{"compound": "bare TiC(100)", "system": "ordered monolayer of the thiol C12H26S (R-SH → RS* + ½ H2, R = dodecyl), 5.36 molecules per nm², 1 per cell", "method": "optB88-vdW on rev-vdW-DF2 geometries", "remark": "this kind of calculation missed its lab check; such changes were mostly too negative; noisy by about 0.05 eV", "change in work function on coating [eV]": -2.09}
{"compound": "YF₃(010) with an extra YF₃ formula unit", "system": "reaction YCl* + F* + SiCl4(g) → YCl2* + SiFCl3(g) at the added Y atom (originally bonded to 6 F), 1.66 nm² cell", "method": "r²SCAN+rVV10", "remark": "not checked against measurements", "reaction energy of the ligand's uptake [eV]": -0.21}
{"compound": "aqueous oxidation of the Si-H bond of Si-H at a corner of a ten-atom cage cut from silicon and capped with H, as on a (111) face (a cluster model of silicon) by peracetic acid with HF", "system": "3 further explicit waters, etchant at 1 mol/L, its parts already together, one-step oxidation", "method": "B3LYP-D4/C-PCM", "remark": "this method missed its lab check", "Gibbs energy rise at 25 °C (between the two points that set ωB97M-V's barrier) [kJ/mol]": 119.3}
{"compound": "interstitial H in the near-interface region of the HfO₂/Ga-terminated GaAs(001) system", "system": "2.5 Å into the GaAs from interface 2, the lower cation-terminated (001) face of GaAs against HfO2, bonded to 1 As at charge +1, bonded to 1 Ga at charge -1", "method": "HSE06", "remark": "one site in one model", "net spin moment (charge state -1) [μB]": 0.00, "length of the H atom's shortest bond, to Ga (charge state -1) [Å]": 1.642, "intrinsic atomic orbital (IAO) charge of the H atom (charge state -1) [e]": -0.18}
{"compound": "a-InZnO (In:Zn = 1:2)", "system": "O atom (bonded to 1 In and 3 Zn; 2.11 Å from the defect) at an O vacancy (charge +2; the missing O was bonded to 4 Zn; nearest metals Zn at 2.0 Å, Zn at 2.1 Å, Zn at 2.3 Å, Zn at 2.5 Å and Zn at 3.5 Å)", "method": "r2SCAN", "remark": "such values missed their lab check; a learned potential made the glass; includes a lasting rearrangement of the glass", "quadrupole coupling C_Q of ¹⁷O [MHz]": 2.57, "field-gradient asymmetry η": 0.15}
{"compound": "reaction Mo(PhEt)2* → Mo(cyclo[C(CHCH3)CHCHCHCHCH])(PhEt)* + H* on Mo(321) precovered with 5.4 CO per nm²", "system": "1.67 nm² cell, PhEt: ethylbenzene", "method": "rev-vdW-DF2", "remark": "this method missed its lab check on clean surfaces' barriers; the barrier may be too low, as DFT didn't follow the whole path", "energy of the transition state relative to the gas-phase reactant [eV]": -3.48, "energy of the transition state less that on the clean surface, both relative to the gas [eV]": 1.85}
{"compound": "amorphous InGaZnO4 with 6.9 OH per nm²", "system": "band of the torsion of OH bonded to Ga (one mode per cell) at the reacting site after the step O-H* + AlMe3 → O-AlMe2* + CH4, 1.2 nm² cell", "method": "rev-vdW-DF2", "remark": "such values missed their lab check in r2SCAN+rVV10; one small patch, and a learned potential made the glass; the product may have lower forms", "harmonic wavenumber [cm-1]": 363}
{"compound": "CH3 adsorbed on Mo/Si-terminated tetragonal MoSi2(110)", "method": "r²SCAN+rVV10//rev-vdW-DF2", "remark": "the same calculation in rev-vdW-DF2 missed its lab check", "adsorption energy (negative if bound) [eV]": -1.90, "formation energy (against CH4(g) and H2(g)) [eV]": 0.44}
{"compound": "Pca2₁ Hf₀.₇₅Zr₀.₂₅O₂ with 6.25% Ti on the cation sites", "system": "stress-free, one quasi-random Hf23Zr7Ti2O64 cell, single domain, axis 1 the long one and 3 along the polarization as counted from fluorite", "method": "HSE06", "remark": "not checked against measurements", "elastic constant C44 [GPa]": 91, "elastic constant C55 [GPa]": 73, "elastic constant C66 [GPa]": 123}
{"compound": "gaseous AsH2(NCO)", "system": "name: (isocyanato)arsine", "method": "G0W0@ωB97X-D3(BJ)//ωB97X-D3(BJ)", "binding energy of occupied level 1 (counted from the highest, with levels of like energy grouped) [eV]": 10.2, "binding energy of occupied level 2 (counted from the highest, with levels of like energy grouped) [eV]": 11.0, "binding energy of occupied level 3 (counted from the highest, with levels of like energy grouped) [eV]": 12.6, "binding energy of occupied level 4 (counted from the highest, with levels of like energy grouped) [eV]": 13.9, "binding energy of occupied level 5 (counted from the highest, with levels of like energy grouped) [eV]": 15.6, "binding energy of occupied level 6 (counted from the highest, with levels of like energy grouped) [eV]": 16.1}
{"compound": "β-PbF₂ (111) surface", "system": "reaction Pb* + 2 F* + 2 HCl(g) → Pb vacancy + PbCl2(g) + 2 HF(g) at a top Pb atom (originally bonded to 7 F), 1.35 nm² cell", "method": "HSE06-D3(BJ)//r²SCAN+rVV10", "remark": "r2SCAN+rVV10 missed its lab check on which materials etch; may include a rearrangement of the surface; the vacancy's form may be peculiar to r2SCAN+rVV10", "overall reaction energy per atom removed [eV]": 2.19}
{"compound": "pristine α-Al₂O₃(0001)", "system": "surface O atom (bonded to Al, and to W of the adsorbate; 0.8 Å above the adsorbate-free surface's top heavy atom) beside intact adsorbed WOCl4, coverage 0.73 per nm²", "method": "r²SCAN on r²SCAN+rVV10 geometries", "remark": "partly dissociated, with a bond stretched by over 18%; at best metastable, as a reacted form is lower; a bond of the surface opens", "Bader charge of O (ground state) [e]": -1.16}
{"compound": "the aqueous reaction Si(OH)2(NH2)(NHSiH3) + H2O2 → SiH3(NH2) + Si(OH)2(NH2)(OOH)", "system": "undissociated molecules at 1 mol/L in pure water, no explicit solvent", "method": "PBE0-D3(BJ)/SMD//B3LYP-D4", "remark": "checked against only a few measurements", "Gibbs energy of reaction at 25 °C [kJ/mol]": -14.0}
{"compound": "Zn₂SnO₄ (P₄₁₂₂) doped to 3.1×10²¹ cm⁻³ with W on the Zn sublattice (12.5% of sites)", "system": "periodic array of neutral dopants, site beside 6 O, at the undoped r2SCAN lattice, site symmetry 2, no spin-orbit coupling", "method": "HSE06 on r²SCAN geometries", "remark": "not checked against measurements; the Fermi level is uncertain", "Fermi level above the conduction band edge [eV]": 1.909}
{"compound": "Co(CH₂CHCH₂)(CO)₃ on Si-terminated CoSi₂(111) with 6.1 preadsorbed CH₂CHCH₂ per nm²", "system": "1.49 nm² cell", "method": "optB88-vdW//rev-vdW-DF2", "remark": "the same calculation in rev-vdW-DF2 missed its lab check on clean surfaces; the surface itself rearranges", "adsorption energy (negative if bound) [eV]": -0.66, "change in adsorption energy from the clean surface (positive if weaker) [eV]": 0.03}
{"compound": "amorphous mixed oxide of indium, gallium and zinc in the atomic proportions 1:3:2", "system": "O atom (bonded to 1 In and 2 Ga at 1.82 to 2.15 Å), defect-free, quenched sample 8", "method": "HSE06 on r²SCAN geometries", "remark": "such values missed their lab check; a learned potential made the glass", "quadrupole coupling C_Q of ¹⁷O [MHz]": 5.38}